Computed values

[HSE06] F12 Mn1 Ta2 (space group P-1, no. 2), atomically thin sheet, 2 monolayers: net moment = 0.3 μB per atom
[N12-SX] Cd1 F4 Ni1 (space group Cmmm, no. 65): net moment = 0.3 μB per atom
[r2SCAN+rVV10+SOC] Ag2 Br6 Cr1 (space group R-3, no. 148): net moment = 0.2 μB per atom
[HSE06] Cl1 Mo1 O5 P1 Rb1 (100) (space group P4/nmm, no. 129), slab thickness = 6.5 Å: net moment = 0.1 μB per atom
[BEEF-vdW] Co2 Fe3 Ni7 (001) (space group C2, no. 5), slab thickness = 12.1 Å: net moment = 1.3 μB per atom
[HISS] Fe2Al (space group I4/mmm), (101) surface, 13.6 Å film: net moment = 1.9 μB per atom
[r2SCAN+D3(BJ)] Cu1 O3 Sn1 (space group Pmma, no. 51): net moment = 0.2 μB per atom
[PBEsol] hexagonal FeGe (space group P6/mmm), (10-11) surface, 4.8 Å film: net moment = 0.9 μB per atom
[PBEsol] Fe1 Ni6 Pd2 (100) (space group C2/m, no. 12), slab thickness = 10.2 Å: net moment = 0.8 μB per atom
[r2SCAN] Co5 Fe2 Ga8 Ru1 (space group I4/mmm, no. 139) (remark: doubtful): net moment = 0.4 μB per atom
[v2-sregTM] Co1 Fe5 Ni4, (110) surface slab, ~8 Å thick ({310} of the parent tetragonal lattice), outermost Fe replaced by Pd: net moment = 1.6 μB per atom
[r2SCAN] Ag2 Ni1 O2 Se2 Sr2 (100) (space group I4/mmm, no. 139), slab thickness = 5.9 Å: net moment = 0.2 μB per atom
[HSE06] FeCo3Ni8 (space group P-31m), (10-10) surface, 11.0 Å film (remark: doubtful: the cells may be in different spin or electronic states, so their differences needn't come from the stated change): net moment = 1.3 μB per atom
[PBEsol+SOC] S8 V1 Zr3 (space group R-3m, no. 166): net moment = 0.1 μB per atom
[TPSS] Hf1 O4 V1 (space group I41md, no. 109): net moment = 0.2 μB per atom
[r2SCAN] Al1 C1 Cr2 (11-20) (space group R-3m, no. 166), slab thickness = 7.0 Å: net moment = 1.0 μB per atom